- ordered MgSnAs$_{0.5}$P$_{1.5}$ (C2), temperature: 300: Boltzmann equation in PET-MAD, on a structure that the potential relaxed and DFT didn't coherence fraction κ$_C$/κ$_L$ at 300 K (MLIP, BTE) 0.53 %, relative contribution of four-phonon processes to the scattering of heat-carrying modes at 300 K, from the Boltzmann transport equation with a machine-learned potential 7.8 %, phonon MFP at 50% of cumulative κ$_L$ at 300 K from the Boltzmann transport equation with an MLIP 203.7 nm, BTE-calculated a-axis lattice thermal conductivity κ$_L$ at T = 300 K using a machine learning potential (MLP) 14.66 W/m-K, lattice thermal conductivity κ$_b$ at 300 K from BTE calculations with an ML potential 12.63 W/m-K, c-axis phonon thermal conductivity κ$_{ph}$ at T = 300 K (Boltzmann transport equation, MLFF) 13.24 W/m-K
- Ca$_2$GaGeN (P2$_1$/m), temperature: 300: Boltzmann equation in PET-MAD, on a structure that the potential relaxed and DFT didn't coherence fraction κ$_C$/κ$_L$ at 300 K (MLIP, BTE) 5.04 %, relative contribution of four-phonon processes to the scattering of heat-carrying modes at 300 K, from the Boltzmann transport equation with a machine-learned potential 6.1 %, phonon MFP at 50% of cumulative κ$_L$ at 300 K from the Boltzmann transport equation with an MLIP 34.7 nm, BTE-calculated a-axis lattice thermal conductivity κ$_L$ at T = 300 K using a machine learning potential (MLP) 3.23 W/m-K, lattice thermal conductivity κ$_b$ at 300 K from BTE calculations with an ML potential 4.05 W/m-K, c-axis phonon thermal conductivity κ$_{ph}$ at T = 300 K (Boltzmann transport equation, MLFF) 1.90 W/m-K